First-principles data

bare (110) face of Mo, one impact of a neutral 5 eV H atom, incident along the normal, aimed at a point 0.1 Å from the highest Mo atom, on a line that passes 0.10 Å from Mo at the top and 1.47 Å from Mo 2.1 Å below the top, slab at 0 K by r2SCAN molecular dynamics (remark: not checked against measurements; the error in the total energy is over a tenth of the energy lost; one trajectory, not a mean; leaves out the loss to the electrons, which may be larger) -> final translational energy E_f of scattered H 4.77 eV, scattered H energy normalized to its incident energy 95.5 %
bare W(110), one impact of a neutral 5 eV H atom, incident along the normal, aimed at a point 0.1 Å from the highest W atom, on a line that passes 0.10 Å from W at the top and 1.48 Å from W 2.1 Å below the top, slab at 0 K by r2SCAN molecular dynamics (remark: not checked against measurements; one trajectory, not a mean; leaves out the loss to the electrons, which may be larger) -> final translational energy E_f of scattered H 4.91 eV, scattered H energy normalized to its incident energy 98.3 %, angle of emergence of the backscattered H from the normal 12 °, scattering angle of reflected H relative to the incident direction 168 °
amorphous SiO2 with a free OH surface concentration of 1.4 × 10¹⁴ cm⁻², one impact of a neutral 5 eV H atom, incident along the normal, aimed at a point 0.1 Å from the highest Si atom, on a line that passes 1.28 Å from O at the top and 1.96 Å from H 0.1 Å above the top, slab at 0 K by r2SCAN molecular dynamics (remark: not checked against measurements; one trajectory, not a mean; a learned potential made the glass) -> final translational energy E_f of scattered H 4.40 eV, scattered H energy normalized to its incident energy 88.0 %, angle of emergence of the backscattered H from the normal 32 °, scattering angle of reflected H relative to the incident direction 148 °